1. diffusion of the interstitial N along the (114)[1-10] symmetric tilt grain boundary in C11b MoSi2: RPBE (remark: not checked against measurements) E_seg relative to the same defect in bulk MoSi2 (negative = bound) -2.24 eV